Crystal  Symmetry  experiment  Method  Result
rock salt InN  Fm-3m, No. 225  -  LAK  G<sub>Hill</sub> 96.97 GPa; Hill-averaged Young's modulus 243.5 GPa; elastic stiffness c11 248.9 GPa; elastic stiffness c12 124.5 GPa; elastic stiffness c44 130.6 GPa; ν<sub>VRH</sub> 0.255
ScSbTe<sub>3</sub>  P2/m, No. 10  -  MACE-MPA-0+D3(BJ) (machine-learned potential)  G<sub>Hill</sub> 17.74 GPa; Hill-averaged Young's modulus 44.02 GPa; highest Γ-point phonon frequency of the simulation cell 209.8 cm^-1
Sb<sub>2</sub>SeS<sub>2</sub>  Pnma, No. 62  -  MACE-MPA-0+D3(BJ) (machine-learned potential)  G<sub>Hill</sub> 13.86 GPa; Hill-averaged Young's modulus 35.98 GPa; highest Γ-point phonon frequency of the simulation cell 300.5 cm^-1; energy relative to the composition-weighted average of Sb<sub>2</sub>Se<sub>3</sub> and Sb<sub>2</sub>S<sub>3</sub> in their Pnma forms 2.973 meV/atom; ν<sub>VRH</sub> 0.298
ordered Cd<sub>0.5</sub>Mg<sub>0.5</sub>Se  Pmc2<sub>1</sub>, No. 26  -  DFT (PBEsol)  G<sub>Hill</sub> 14.59 GPa; Hill-averaged Young's modulus 39.88 GPa; ν<sub>VRH</sub> 0.367; longitudinal wave velocity of the polycrystalline aggregate 3.926 km s⁻¹; speed of sound (shear waves, polycrystal) 1.800 km s⁻¹; Debye temperature (elastic) 200.9 K
IrRu<sub>3</sub>O<sub>8</sub>  P2/m, No. 10  -  MACE-MPA-0 (machine-learned potential)  G<sub>Hill</sub> 77.41 GPa; Hill-averaged Young's modulus 209.5 GPa
Mo<sub>2</sub>Ta<sub>2</sub>CN  I-4m2, No. 119  -  SevenNet-l3i5 (machine-learned potential)  G<sub>Hill</sub> 81.60 GPa; Hill-averaged Young's modulus 218.4 GPa; elastic stiffness c11 477.0 GPa; elastic stiffness c12 118.1 GPa; elastic stiffness c13 149.2 GPa; elastic stiffness c33 284.3 GPa
Ni<sub>2</sub>Fe<sub>3</sub>  C2/m, No. 12  Fe0.60Ni0.40 (alloy, Fm-3m): shear modulus 72 GPa (paramagnetic-state modulus)  MACE-MPA-0 (machine-learned potential)  G<sub>Hill</sub> 60.53 GPa; Hill-averaged Young's modulus 162.1 GPa; ν<sub>VRH</sub> 0.339; longitudinal wave velocity of the polycrystalline aggregate 5.516 km s⁻¹; speed of sound (shear waves, polycrystal) 2.722 km s⁻¹; Debye temperature (elastic) 402.1 K
AgLiCl<sub>2</sub>  P4/mmm, No. 123  -  PET-OMAD-S (machine-learned potential)  G<sub>Hill</sub> 12.50 GPa; Hill-averaged Young's modulus 34.40 GPa; elastic stiffness c11 62.79 GPa; elastic stiffness c12 40.28 GPa; elastic stiffness c13 35.31 GPa; elastic stiffness c33 70.02 GPa